DFT results

At the r²SCAN+rVV10 level, the GaN(10-10) surface carrying 12.2 adsorbed chlorine atoms per nm², with no adsorbates beforehand (0.99 nm² cell) (remark: a rebuilt layer, which a real surface needn't reach; from a provisional projection) shows an avg. ICOHP(Ga–N) before modification (intact back bonds, lifted surface Ga bound to 2 added Cl) of -6.55 eV and an ICOHP_avg of retained Ga–N back bonds following the modification step (lifted surface Ga coordinated by 2 introduced Cl) of -5.56 eV.